When tetragonal GeSb₂S₄ (space group I4̄m2) is calculated with DFT-LDA (remark: doubtful: it includes the strain energy of another functional's geometry), the formation energy per atom is -0.3 eV/atom.
When NiAs-type zirconium monotelluride is calculated with PET-OMat-S (machine-learned potential), the formation energy per atom is -0.8 eV/atom.
We ran MACE-MPA-0 (machine-learned potential) on orthorhombic AuCs₃Ge₄ (space group Pmmn) and found that its formation energy per atom is -0.3 eV/atom.
We ran MS-PBEl on rhombohedral zinc metatitanate (space group R3̄) (ordered, space group R3̄, 38% unlike pairs) (remark: doubtful: it includes the strain energy of another functional's geometry) and found that its formation energy per atom is -2.3 eV/atom.
We ran DFT (PBEsol) on cubic yttrium monocarbide (space group F4̄3m) and found that its formation energy per atom is 0.5 eV/atom.
When triclinic Au₂N₄TeSe (space group P1̄) (ordered, space group P1̄, 67% unlike pairs) is calculated with DFT-LDA (remark: doubtful: it includes the strain energy of another functional's geometry), the formation energy per atom is 0.0 eV/atom.
When EuHgGe (space group Imm2) is calculated with PBE+U, the formation energy per atom is -0.5 eV/atom.
When tetragonal AlPt₄ (space group I4/m) is calculated with MS-PBEl, the formation energy per atom is -0.5 eV/atom.